Computed values

[r²SCAN] Cu2 Se1 Te2 Ti1 (space group Cmc21): longest distance from Te to its first shell of neighbours = 2.914 Å
[GGA-PBEsol] Cd3 Dy1 (space group I4/mmm), -2.4% uniaxial strain along [110]: lattice constant a = 4.981 Å, lattice constant c = 7.117 Å, density = 9.404 g/cm³, mean distance to the nearest neighbour = 3.061 Å, shortest distance from Dy to its first shell of neighbours = 3.061 Å, longest distance from Dy to its first shell of neighbours = 3.061 Å
[r²SCAN] Ag1 Pt1 (space group Pmmn): calculated band gap = 0.0 eV
[r²SCAN+D3(BJ)] C6H16ClN (space group P31c), at 2 GPa (remark: without LO-TO splitting): top optical phonon = 3162 cm-1
[HSE06@PBE] Cd1 F8 Mg3 (space group Cmmm): calculated band gap = 7.0 eV
[TASK] Ca1 La2 O6 Pb1 (space group R-3): onset of strong absorption (10 per μm) = 4.289 eV, reflectance at 589 nm = 10.99 %, refractive index at 589 nm = 1.992, extinction coefficient at 589 nm = 0.000, refractive index at 193 nm = 2.592, extinction coefficient at 193 nm = 0.318
[r²SCAN] Pb1 Pd2 Sn3 (space group Pn-3m) (remark: doubtful): density of states within about 0.4 eV of the Fermi level = 0.380 states/eV per atom
[TM] WTi2Se6 (space group P-31m): reflectance at 589 nm = 50.99 %, refractive index at 589 nm = 2.948, extinction coefficient at 589 nm = 2.911, refractive index at 193 nm = 1.516, extinction coefficient at 193 nm = 1.324
[PBEsol+SOC] As1 In1 Mn1 Se1 (space group R3m) (remark: not the ground state): net moment = 1.2 μB/atom
[GGA-PBEsol] GeTeF6 (space group R-3), at 5 GPa: hole mass (harmonic mean over directions) = 0.493 m_e
[SevenNet-l3i5 (machine-learned potential)] Cr1 H6 Na3 (space group C2/m), -1% biaxial strain in the (001) plane: energy relative to the unstrained cell = 0.360 meV/atom, mean in-plane stress, positive in tension = -0.501 GPa
[LDA] O6 Rh2 Sr1 (space group P-31m) (remark: doubtful): volume = 13 Å³/atom
[GGA-PBEsol] P1 Ta2 (space group Pnma): density of states within about 0.4 eV of the Fermi level = 0.563 states/eV per atom
[r²SCAN] Au1 In2 La1 Pt1 (space group P4/nmm): calculated band gap = 0.0 eV
[SOGGA] Ag2 S1 Se2 Sn1 (space group Cmc21): volume = 25 Å³/atom
[GW (G0W0 from PBE)] rocksalt rubidium fluoride: calculated smallest direct gap = 9.190 eV; vs experiment: band gap 10.0 eV (approximate value)
[r²SCAN+D3(BJ)] C18H10Cl2N2O4 (space group P21/c) (remark: doubtful: two programs disagree under rVV10): lattice constant b = 3.748 Å
[PET-OMat-S+D3(BJ) (machine-learned potential)] C9H5N (space group P-1), at 1 GPa: lowest optical phonon at the zone centre (negative if imaginary) = 49.84 cm⁻¹
[PET-OMat-S (machine-learned potential)] TaAs (space group I41md), -2% uniaxial strain along [100]: energy relative to the unstrained cell = 3.900 meV/atom, uniaxial stress, positive in tension = -3.615 GPa
[BEEF-vdW] Mn2Co3Si (space group Cmmm): density of states within about 0.4 eV of the Fermi level = 0.533 states/eV per atom, spin polarisation near the Fermi level = 75.83 %, largest spin moment on one atom = 3.081 μB
[PET-OMat-S (machine-learned potential)] Cr1 Ta7 (space group C2/m): bulk modulus = 191 GPa
[GGA-PBEsol] Bi1 K4 Na2 P1 (space group P-6m2): density = 2.690 g/cm³, mean distance to the nearest neighbour = 3.254 Å, lattice constant a = 5.447 Å, lattice constant c = 10.62 Å, mean distance from the P site to its 11 nearest neighbours = 3.418 Å
[r²SCAN+D4] Al3 As2 Ga3 Sb4 (space group P3m1) (remark: doubtful: it includes the strain energy of another functional's geometry): energy of formation = -0.2 eV/atom
[GGA-PBEsol] Cd2 Sr1 Te4 Y1 (space group P2/m): elastic Debye temperature = 176.3 K